When Ca₂Au₃Ga₄Ge (P4̄m2, #115) is calculated with DFT-r2SCAN, the reflectivity (450 nm) is 52 %, the reflectivity (550 nm) is 60 %, the reflectivity (633 nm) is 64 % and the reflectivity (650 nm) is 64 %.
We ran DFT-r2SCAN on ScAg₄Sn (P6/mmm, #191) and found that its (ρλ)_max (worst transport axis) is 23.5 ×10⁻¹⁶ Ω m².